DFT results

At the DFT-r2SCAN level, Ca2CePaP4 [P2/m, No. 10] shows a formation energy of -1.53 eV atom⁻¹.
According to DFT-r2SCAN, Ba2Cu2Sn [C2/c, No. 15] has a reflectivity (450 nm) of 42 %, a reflectivity (550 nm) of 49 %, a reflectivity (633 nm) of 56 % and a reflectivity (650 nm) of 57 %.